Compound & Space group & System & Functional & Remark & Result \\
\hline
gaseous InMe(OMe) & - & name: methoxo(methyl)indium & ωB97X-D3(BJ) & - & zero-point energy 2.067 eV \\
amorphous multicomponent oxide with In, Ga and Zn cations in a mole ratio of 2:2:1 & - & Ga atom (with a share of the trapped electrons; neighbours O at 1.95, 2.03 and 2.03 Å; nearest metal Zn at 2.50 Å; 2.89 Å from the defect) at interstitial H (charge -1; as a hydroxyl; nearest metals Zn at 2.5 Å, In at 2.7 Å, In at 2.8 Å, Ga at 2.9 Å and Zn at 2.9 Å) & HSE06 ΔSCF on r²SCAN geometries & not checked against measurements; a learned potential made the glass; it may ionize in a larger cell; metals trap two of the electrons, and in HSE06 such forms are almost never as stable as charge +1; includes a lasting rearrangement of the glass; without the cell's charged background, about 0.2 eV higher per unit of positive charge & core-level Ga 2p binding-energy shift (relative to its element's mean in the defect-free film) -0.57 eV \\
copper dialuminide & I4/mcm, no. 140 & free-standing 2.26 nm thick (110) film, 21 atomic layers, symmetric Al termination, as-cut d$_{12}$ = 1.35 Å to the subsurface Al layer, T = 300 K, I ∥ [001], atomic-sphere projection & r2SCAN meta-GGA & - & share of the ballistic conductance (layer 1 from the top, Al) 4.6 %; share of the ballistic conductance (layer 2 from the top, Al) 1.9 %; share of the ballistic conductance (layer 3 from the top, Cu) 10.5 %; share of the ballistic conductance (layer 4 from the top, Al) 1.8 %; share of the ballistic conductance (layer 5 from the top, Al) 4.4 %; share of the ballistic conductance (layer 6 from the top, Al) 2.2 % \\
S at the Σ7 (321)[-111] symmetric tilt grain boundary in fcc Rh & - & substituting for Rh, 1.23 solute atoms per nm² & r2SCAN meta-GGA & - & shortest S-Rh distance 2.29 Å; Bader charge of the S solute -0.35 e; expansion normal to the boundary, relative to the clean one -0.01 Å \\